Computed values

IrSi (Pnma, #62), random distribution of interstitial oxygen, c = 3.0/100 per lattice site; GGA-PBEsol; Fermi-level DOS per atom: 0.31 states/(eV atom)